Calculated properties

According to PET-OMAD-S+D3(BJ) (machine-learned potential), SrCaBi4O8 (Cm) (+1.2% biaxial strain in the (100) plane) has a lowest optical phonon frequency at Γ (imaginary shown as negative) of 34.44 cm⁻¹.
At the DFT-PBEsol level, HfNi5 (Cmmm) (-3% biaxial strain in the (100) plane) shows a lowest optical phonon frequency at Γ (imaginary shown as negative) of 116.4 cm⁻¹.
According to PET-MAD-S 1.6 (machine-learned potential), Zn4SeSPo2 (I-4) (+2% uniaxial strain along [110]) has a lowest optical phonon frequency at Γ (imaginary shown as negative) of 53.03 cm⁻¹.
At the hybrid DFT (HSE06) level, L10 VIr (P4/mmm) shows a lowest optical phonon frequency at Γ (imaginary shown as negative) of 179.3 cm⁻¹.